According to r²SCAN on HSE06 geometries, a pair made of substitutional Si on the Hf site and an O-site vacancy in monoclinic hafnia (P21/c, no. 14) (charge -1, spin 1/2, on the O site with 3 Hf at a mean 2.08 Å, about C1 symmetry, nucleus: Hf with 6 O at 2.02 to 2.27 Å and 1 Si at 2.75 Å, 2.75 Å from the atom with the most spin) (remark: the isotropic part lacks core polarization) has an isotropic hyperfine coupling constant of ¹⁷⁷Hf of 43.8 MHz and a ¹⁷⁷Hf anisotropic hyperfine parameter b (A∥ = a + 2b) of 7.56 MHz.